First-principles data

| Formula | Symmetry | Case | measured | Functional | Remark | Result |
|---|---|---|---|---|---|---|
| TiFe2Ba3O8 | No. 123 | - | - | r2SCAN+U | - | bulk modulus 140 GPa |
| Zn2BeSi3As6 | No. 5 | - | - | r2SCAN | - | bulk modulus 79 GPa |
| LiSiB6 | No. 166 | - | - | r2SCAN | - | bulk modulus 172 GPa |
| CuHgBeAlTe4 | I-4 | interstitial H | - | r2SCAN, against HSE06's band edges | - | defect's donor level, below the conduction-band bottom 0.92 eV; defect's acceptor level, above the valence-band top 0.81 eV; defect's deepest level, from the nearer band edge 0.81 eV; formation energy of interstitial H⁺ at the valence-band top 1.04 eV |
| ThCeO4 | No. 164 | (10-14)-oriented surface | - | r2SCAN | - | surface energy 0.9 J/m² |
| ThCa26C27Se9 | No. 187 | - | - | B3LYP | - | net magnetic moment 0.0 μB per atom |
| Al2BeCuHf2 | No. 12 | - | - | r2SCAN, from the Fermi surface | - | mean plasma frequency 4.21 eV |
| Zr2HfLi6N6 | No. 162 | - | - | r2SCAN | - | density 5.37 g/cm³; energy above competing phases 1 meV/atom; cohesive energy 5.06 eV/atom |
| ZnIn2F6 | Pnma | - | - | HSEsol | - | net magnetic moment 0.0 μB per atom |
| Ti7Ba2O10 | No. 139 | - | - | r2SCAN | - | computed band gap 0.0 eV |
| alpha-strontium phosphate | No. 166 | (0001)-oriented surface | - | r2SCAN | - | ionization potential 4.6 eV |
| ReTi2N4 | No. 129 | - | - | PBEsol | - | net magnetic moment 0.0 μB per atom |
| RuZrSe | No. 129 | - | - | r2SCAN | - | volume 19 Å³ per atom |
| Nb3TiS6 | No. 51 | - | - | r2SCAN+rVV10 | - | density 4.81 g/cm³; energy above competing phases 25 meV/atom; cohesive energy 5.83 eV/atom; states at Fermi level 0.10 per eV per atom |
| Ga6Ru2Ba | No. 139 | - | - | r2SCAN | - | density 7.66 g/cm³; energy above competing phases 123 meV/atom; cohesive energy 3.88 eV/atom; states at Fermi level 0.36 per eV per atom |
| Al3Co2La | No. 63 | - | - | r2SCAN | - | formation energy -0.5 eV per atom |
| Au2W3Ta2 | No. 139 | (001)-oriented surface | - | PBEsol | - | surface energy 1.8 J/m² |
| Al2BiSbO6 | No. 81 | - | - | r2SCAN | - | formation energy -2.3 eV per atom |
| Cu21Mn3Si3O12(PO4)5 | P1 | - | - | HSE06 | - | computed band gap 1.7 eV |
| Pd5Cs13C12 | No. 148 | (10-10)-oriented surface | - | r2SCAN | may be polar | surface energy 0.2 J/m² |
| Pt2Ni3Co | No. 12 | - | - | r2SCAN | - | density 13.85 g/cm³; energy above competing phases 45 meV/atom; cohesive energy 5.05 eV/atom; states at Fermi level 0.82 per eV per atom |
| Ca9Y2O12 | C2/m | (111) surface | - | r2SCAN | may be polar | surface energy 1.2 J/m² |
| CuAs2O4 (copper(II) metaarsenite) | No. 135 | - | density = 4.49 g/cm³ (trippkeite, single crystal) | r2SCAN | - | density 4.41 g/cm³; energy above competing phases -6 meV/atom; cohesive energy 4.13 eV/atom |
| Al4Mg19Sr6 | No. 216 | - | - | r2SCAN | the magnetic order is undecided | largest atomic moment 0.02 μB; magnetisation 0.01 T; size of the spin polarisation at Fermi level 2 % |